First-principles data

## MnTcO4 (P2/c)
r2SCAN meta-GGA results
formation energy: -1.82 eV atom⁻¹

## Ba2Ag(PO4)2 (P21/c)
r2SCAN meta-GGA results
formation energy: -2.50 eV atom⁻¹